DFT results

Cd1 O2 Zn1 (I4₁/amd) was studied in r²SCAN, where its length of lattice vector a equals 4.580 Å, its c-axis length equals 8.828 Å, its D_calc equals 7.526 g/cm3, its average nearest-neighbour interatomic distance equals 2.096 Å, its distance from oxygen to the closest atom in its first coordination shell equals 2.030 Å and its d_max from O to its first coordination shell equals 2.384 Å. Within HSE06, Ga1 In1 Se3 Te1 Zn1 (P1) (-2.4% uniaxial deformation along [100]) is found to have a length of lattice vector a of 5.747 Å, a lattice parameter b of 5.919 Å, a c-axis length of 6.930 Å, a D_calc of 5.267 g/cm3, an average nearest-neighbour interatomic distance of 2.487 Å and a distance from selenium to the closest atom in its first coordination shell of 2.426 Å. Within r²SCAN, Ir2NiCuAl2 (P4mm) (-1.2% uniaxial strain along [110]) is found to have a length of lattice vector a of 2.953 Å, a c-axis length of 17.39 Å, a D_calc of 12.28 g/cm3, an average nearest-neighbour interatomic distance of 2.503 Å, a distance from nickel to the closest atom in its first coordination shell of 2.439 Å and a d_max from Ni to its first coordination shell of 2.953 Å. Au1 Li1 Mn1 (I4mm) (spin-parallel state) was studied in PBEsol, where its length of lattice vector a equals 3.269 Å, its c-axis length equals 8.342 Å, its D_calc equals 9.645 g/cm3 and its average nearest-neighbour interatomic distance equals 2.678 Å. Al1 In2 Sb3 (Imm2) (+1% uniaxial deformation along [100]) was studied in r²SCAN, where its length of lattice vector a equals 6.038 Å, its lattice parameter b equals 35.48 Å, its c-axis length equals 6.066 Å, its D_calc equals 6.357 g/cm3, its average nearest-neighbour interatomic distance equals 2.921 Å and its distance from aluminum to the closest atom in its first coordination shell equals 2.806 Å. Within rev-vdW-DF2, Ga2 Ni1 S4 (C2/m) (biaxially strained by -3% in the (001) plane) is found to have a length of lattice vector a of 6.083 Å, a lattice parameter b of 3.501 Å, a c-axis length of 12.23 Å, a D_calc of 4.163 g/cm3, an average nearest-neighbour interatomic distance of 2.276 Å and a distance from gallium to the closest atom in its first coordination shell of 2.242 Å. Within r2SCAN+D3(BJ), Bi3S4 (R-3m) (+0.8% biaxial strain in the (0001) plane) is found to have a length of lattice vector a of 4.222 Å, a c-axis length of 35.74 Å, a D_calc of 6.819 g/cm3, an average nearest-neighbour interatomic distance of 2.788 Å, a distance from bismuth to the closest atom in its first coordination shell of 2.731 Å and a d_max from Bi to its first coordination shell of 2.864 Å. Hf2 Se3 Te3 W1 (Cm) (4 GPa) was studied in r2SCAN+rVV10, where its length of lattice vector a equals 18.82 Å, its lattice parameter b equals 3.613 Å, its c-axis length equals 6.255 Å, its D_calc equals 9.065 g/cm3, its average nearest-neighbour interatomic distance equals 2.648 Å and its mean Hf-site bond distance (CN = 6) equals 2.710 Å. Within r²SCAN, Mg1 Pt2 Sc3 (P4/mmm) is found to have a length of lattice vector a of 3.395 Å, a c-axis length of 10.03 Å, a D_calc of 7.889 g/cm3 and an average nearest-neighbour interatomic distance of 2.878 Å. Within r²SCAN, Lu2RhCuGe4 (Amm2) is found to have a length of lattice vector a of 4.266 Å, a lattice parameter b of 3.958 Å, a c-axis length of 17.17 Å, a D_calc of 9.242 g/cm3, an average nearest-neighbour interatomic distance of 2.535 Å and a distance from lutetium to the closest atom in its first coordination shell of 3.010 Å. Ge6 S2 Se3 Sn1 Te2 (Imm2) was studied in r²SCAN, where its length of lattice vector a equals 3.939 Å, its lattice parameter b equals 5.794 Å, its c-axis length equals 30.43 Å, its D_calc equals 5.312 g/cm3, its average nearest-neighbour interatomic distance equals 2.635 Å and its distance from sulfur to the closest atom in its first coordination shell equals 2.504 Å. Ba1 O6 Pb1 Sn2 (Amm2) (biaxially strained by -0.5% in the (001) plane) was studied in r²SCAN, where its length of lattice vector a equals 4.108 Å, its lattice parameter b equals 8.214 Å, its c-axis length equals 8.243 Å, its D_calc equals 8.095 g/cm3, its average nearest-neighbour interatomic distance equals 2.172 Å and its distance from barium to the closest atom in its first coordination shell equals 2.831 Å. As3 Li1 O8 (C2/m) (biaxially strained by -3% in the (001) plane) was studied in r²SCAN, where its length of lattice vector a equals 7.662 Å, its lattice parameter b equals 5.127 Å, its c-axis length equals 6.797 Å, its D_calc equals 4.479 g/cm3, its average nearest-neighbour interatomic distance equals 1.711 Å and its distance from oxygen to the closest atom in its first coordination shell equals 1.620 Å. Au6 La1 Si2 (P4/mmm) (biaxially strained by +1.6% in the (001) plane) was studied in r²SCAN, where its length of lattice vector a equals 4.514 Å, its c-axis length equals 8.349 Å, its D_calc equals 13.44 g/cm3, its average nearest-neighbour interatomic distance equals 2.666 Å, its distance from lanthanum to the closest atom in its first coordination shell equals 3.245 Å and its d_max from La to its first coordination shell equals 3.414 Å. Cu6Ge (R-3m) was studied in r²SCAN, where its length of lattice vector a equals 4.076 Å, its c-axis length equals 17.51 Å, its D_calc equals 8.975 g/cm3 and its average nearest-neighbour interatomic distance equals 2.468 Å. W4Se5Te3 (Cm) (+1.2% uniaxial strain along [010]) was studied in r2SCAN+D3(BJ), where its length of lattice vector a equals 27.71 Å, its lattice parameter b equals 3.426 Å, its c-axis length equals 5.832 Å, its D_calc equals 9.243 g/cm3, its average nearest-neighbour interatomic distance equals 2.575 Å and its distance from tellurium to the closest atom in its first coordination shell equals 2.708 Å. C2 Ge5 Si5 (Cm) was studied in r²SCAN, where its length of lattice vector a equals 19.10 Å, its lattice parameter b equals 3.638 Å, its c-axis length equals 6.431 Å, its D_calc equals 4.150 g/cm3, its average nearest-neighbour interatomic distance equals 2.144 Å and its β (conventional cell) equals 109.2 °. Within r²SCAN, Hf3 Nb1 O8 (P4̄m2) (biaxially strained by -0.75% in the (001) plane) is found to have a length of lattice vector a of 3.531 Å, a c-axis length of 10.31 Å, a D_calc of 9.765 g/cm3, an average nearest-neighbour interatomic distance of 2.038 Å, a distance from hafnium to the closest atom in its first coordination shell of 2.042 Å and a d_max from Hf to its first coordination shell of 2.043 Å. Na4CdAs2 (R-3m) (+1.2% biaxial strain in the (0001) plane) was studied in HSE06, where its length of lattice vector a equals 5.198 Å, its c-axis length equals 26.28 Å, its D_calc equals 2.870 g/cm3, its average nearest-neighbour interatomic distance equals 2.786 Å, its distance from arsenic to the closest atom in its first coordination shell equals 2.491 Å and its d_max from As to its first coordination shell equals 2.491 Å. Within PBEsol, Ni7Cu2 (P-31m) (at 8 GPa) is found to have a length of lattice vector a of 4.214 Å, a c-axis length of 5.973 Å, a D_calc of 9.726 g/cm3, an average nearest-neighbour interatomic distance of 2.419 Å, a distance from nickel to the closest atom in its first coordination shell of 2.412 Å and a d_max from Ni to its first coordination shell of 2.449 Å. Within r²SCAN, Co1 Ni2 Ru1 Si8 (R3̄m) (6 GPa) is found to have a length of lattice vector a of 3.767 Å, a c-axis length of 37.66 Å, a D_calc of 5.404 g/cm3 and an average nearest-neighbour interatomic distance of 2.296 Å. α-LiBi was studied in r²SCAN, where its length of lattice vector a equals 3.344 Å, its D_calc equals 7.584 g/cm3, its average nearest-neighbour interatomic distance equals 3.172 Å and its d_min(Bi–any atom) equals 3.172 Å. In experiments on it, a = 3.368, c = 4.256 Å (CuAu (L1_0) type, room-temperature modification, 2-atom tetragonal cell) and the density is 7.43 g/cm³ (tetragonal, X-ray). Ba1 Bi1 Br1 Ca1 (R3̄m) was studied in r²SCAN, where its length of lattice vector a equals 5.305 Å, its c-axis length equals 39.24 Å, its D_calc equals 4.858 g/cm3, its average nearest-neighbour interatomic distance equals 3.240 Å, its distance from bismuth to the closest atom in its first coordination shell equals 3.205 Å and its d_max from Bi to its first coordination shell equals 3.734 Å. Within r²SCAN, Ba6 Mo3 O14 (P3) is found to have a length of lattice vector a of 9.617 Å, a c-axis length of 5.182 Å, a D_calc of 5.345 g/cm3 and an average nearest-neighbour interatomic distance of 2.076 Å.